DFT results

compound & space group & functional & remark & electrical resistivity at 300 K [μΩ cm] \\
\hline
ordered Ba$_{0.75}$Sr$_{0.25}$ & Pmm2 & DFT (PBEsol) & doubtful & 110.6 \\